Simulation summary

Task: estimate the PBE+D3(BJ) result for lithium thiophosphate (Li₃PS₄) (I-42m, #121).
Answer: conduction-band effective mass 1.15 m_0

Task: estimate the DFT (PBE) result for Al₄Ga₂PNAs₄ (C222, #21).
Answer: conduction-band effective mass 0.07 m_0

Task: estimate the GW (G0W0 from PBE) result for AlBN₂ (P3m1, #156) (-3% axial strain in the [11-20] direction).
Answer: computed band-gap energy 5.31 eV

Task: estimate the DFT (PBE) result for ZrWO₅ (Pmm2, #25) (at a pressure of 20 GPa).
Answer: maximum first-shell Zr–neighbour separation r_max 2.134 Å and volume change -14.88 %

Q: What does DFT (PBE) give for InGa₂Al₅N₈ (P-42m, #111) (-1.5% biaxial strain in (001), no Poisson relaxation)?
A: The average nearest-neighbour interatomic distance is 1.913 Å, the minimum first-shell distance around Al is 1.886 Å and the maximum first-shell Al–neighbour separation r_max is 1.899 Å.

Task: estimate the MACE-MPA-0 (machine-learned potential) result for Ru₃Pt (Pm-3m, #221) (in the unit cell of Fe₃Pt).
Answer: Voigt–Reuss–Hill shear modulus 242.3 GPa, aggregate Young's modulus Y (VRH) 629.1 GPa, single-crystal elastic constant C11 746.2 GPa, single-crystal elastic constant C12 406.3 GPa, single-crystal elastic constant C44 307.3 GPa and Hill-averaged Poisson ratio 0.298

Task: estimate the SevenNet-0+D3(BJ) (machine-learned potential) result for InAlO₃ (R3m, #160).
Answer: E_f -1.99 eV atom⁻¹

Q: What does MS2 give for a 2D sheet of phosphorus (P)?
A: The ionisation energy is 5.17 eV.